Q: What does BEEF-vdW give for CaCo2SiP (#107)?
A: The density of states within about 0.2 eV of the Fermi level is 0.683 states/eV per atom.

Task: estimate the DFT (PBEsol) result for Lu3Ag2Al (#164) (in the Y3Ag2Al lattice).
Answer: density of states within about 0.2 eV of the Fermi level 0.684 states/eV per atom, Drude plasma energy (mean over directions) 3.718 eV, Drude plasma energy (in the basal plane) 3.887 eV, Drude plasma energy (along c) 3.353 eV, resistivity times mean free path, ρλ (mean over directions) 15.11 10⁻¹⁶ Ω m² and resistivity times mean free path, ρλ (in the basal plane) 13.81 10⁻¹⁶ Ω m²

Task: estimate the rev-vdW-DF2 result for Ta7Mo (#65) ((010)-plane biaxial strain: -1.6%).
Answer: density of states within about 0.2 eV of the Fermi level 1.186 states/eV per atom

Task: estimate the DFT (PBEsol) result for LaCuP (P63/mmc) (remark: doubtful: the average over energy may be far from the value at the Fermi level itself, and can even change the other way).
Answer: density of states within about 0.2 eV of the Fermi level 0.784 states/eV per atom

Task: estimate the optB88-vdW result for Ti2CuAg3 (P-6m2) (+1.5% biaxial strain in the (11-20) plane).
Answer: density of states within about 0.2 eV of the Fermi level 0.840 states/eV per atom, energy relative to the unstrained cell 3.606 meV/atom and mean in-plane stress, positive in tension 2.432 GPa

Task: estimate the HSE06 hybrid DFT result for BaPdZn2 (#166).
Answer: density of states within about 0.2 eV of the Fermi level 0.522 states/eV per atom, mean Fermi velocity 5.820 10⁵ m/s, shear modulus (Hill average) 14.35 GPa, Young's modulus (Hill average) 39.08 GPa, elastic constant C11 96.65 GPa and elastic constant C12 48.80 GPa

Q: What does LDA+SOC give for RhPd3 (I4/mmm) (on the lattice of RhCu3)?
A: The density of states within about 0.2 eV of the Fermi level is 1.617 states/eV per atom.

Task: estimate the BEEF-vdW result for BaOs2O6 (#162).
Answer: density of states within about 0.2 eV of the Fermi level 0.617 states/eV per atom

Task: estimate the DFT-LDA result for Ni5SiAs (P4/mmm) (-0.5% uniaxial strain along [001]).
Answer: density of states within about 0.2 eV of the Fermi level 0.585 states/eV per atom

Task: estimate the DFT (PBEsol) result for Ta3CrRu4 (#229) (in the V3CrRu4 lattice).
Answer: density of states within about 0.2 eV of the Fermi level 0.661 states/eV per atom, spin polarisation near the Fermi level 32.03 % and largest spin moment on one atom 2.677 μB

Q: What does LAK give for NiAl4Si (#123)?
A: The density of states within about 0.2 eV of the Fermi level is 0.287 states/eV per atom.

Q: What does rSCAN give for BaPtCu (#187) (in the BaPtZn lattice)?
A: The density of states within about 0.2 eV of the Fermi level is 0.367 states/eV per atom and the mean Fermi velocity is 6.514 10⁵ m/s.

Task: estimate the AM05 result for Sr2FeAgO6 (#148).
Answer: density of states within about 0.2 eV of the Fermi level 0.430 states/eV per atom, spin polarisation near the Fermi level -12.10 % and largest spin moment on one atom 2.451 μB

Task: estimate the HISS result for Ti2Mo (Fmmm) (on the lattice of V2Mo).
Answer: density of states within about 0.2 eV of the Fermi level 0.997 states/eV per atom and mean Fermi velocity 3.968 10⁵ m/s

Q: What does r²SCAN+SOC give for TaNi (#129)?
A: The density of states within about 0.2 eV of the Fermi level is 0.516 states/eV per atom and the mean Fermi velocity is 4.592 10⁵ m/s.

Q: What does HSE06 hybrid DFT give for AuCu4In (#156) (remark: doubtful)?
A: The density of states within about 0.2 eV of the Fermi level is 0.233 states/eV per atom.

Task: estimate the HSE06+D3(BJ) result for Ta2Se (#129) ((001)-plane biaxial strain: +1%).
Answer: density of states within about 0.2 eV of the Fermi level 0.407 states/eV per atom, energy relative to the unstrained cell 4.896 meV/atom and mean in-plane stress, positive in tension 4.338 GPa

Q: What does DFT (PBEsol) give for NbRuIrCo (#47)?
A: The density of states within about 0.2 eV of the Fermi level is 0.842 states/eV per atom and the mean Fermi velocity is 4.121 10⁵ m/s.

Task: estimate the SCAN result for Cu3Au-type NbIr3.
Answer: density of states within about 0.2 eV of the Fermi level 0.281 states/eV per atom and mean Fermi velocity 7.076 10⁵ m/s

Q: What does HISS give for MoNiCu2 (P4mm)?
A: The density of states within about 0.2 eV of the Fermi level is 0.468 states/eV per atom and the mean Fermi velocity is 4.845 10⁵ m/s.

Q: What does DFT (PBEsol) give for Zr2NbCo2 (Immm) (+1.2% biaxial strain in the (001) plane)?
A: The density of states within about 0.2 eV of the Fermi level is 0.883 states/eV per atom, the energy relative to the unstrained cell is 4.048 meV/atom and the mean in-plane stress, positive in tension is 3.320 GPa.

Q: What does HSE06 hybrid DFT give for WMo2 (P-1)?
A: The density of states within about 0.2 eV of the Fermi level is 0.387 states/eV per atom.

Task: estimate the r²SCAN+SOC result for TaZrVN3 (#174).
Answer: density of states within about 0.2 eV of the Fermi level 0.355 states/eV per atom

Q: What does LDA (VWN) give for HfTi2 (#191) (in the HfZr2 lattice)?
A: The density of states within about 0.2 eV of the Fermi level is 1.165 states/eV per atom and the mean Fermi velocity is 2.003 10⁵ m/s.

Task: estimate the r2SCAN meta-GGA result for Zr4NiSn (#97) (in the Zr4NiGe lattice).
Answer: density of states within about 0.2 eV of the Fermi level 1.042 states/eV per atom, Drude plasma energy (mean over directions) 2.786 eV, Drude plasma energy (in the basal plane) 2.595 eV, Drude plasma energy (along c) 3.134 eV, resistivity times mean free path, ρλ (mean over directions) 17.35 10⁻¹⁶ Ω m² and resistivity times mean free path, ρλ (in the basal plane) 18.81 10⁻¹⁶ Ω m²

Task: estimate the DFT-LDA result for Mg2Pb3 (#166).
Answer: density of states within about 0.2 eV of the Fermi level 0.476 states/eV per atom

Task: estimate the OFR2 result for LiO8 (#5) ((001)-plane biaxial strain: -2.4%).
Answer: density of states within about 0.2 eV of the Fermi level 0.252 states/eV per atom

Task: estimate the rev-vdW-DF2 result for Al2Ru (#47).
Answer: density of states within about 0.2 eV of the Fermi level 0.189 states/eV per atom

Q: What does DFT-LDA give for Ni6Ge2Si (#174)?
A: The density of states within about 0.2 eV of the Fermi level is 0.344 states/eV per atom.

Task: estimate the DFT-LDA result for Au3Zn (#65) (in the Au3Ag lattice).
Answer: density of states within about 0.2 eV of the Fermi level 0.258 states/eV per atom

Q: What does r²SCAN+rVV10 give for HfPtPdAu (I-4m2)?
A: The density of states within about 0.2 eV of the Fermi level is 0.272 states/eV per atom and the mean Fermi velocity is 6.967 10⁵ m/s.

Q: What does WC give for ordered Ta0.5Nb0.5V2 (#216) (remark: doubtful: the average over energy may be far from the value at the Fermi level itself, and can even change the other way)?
A: The density of states within about 0.2 eV of the Fermi level is 1.505 states/eV per atom.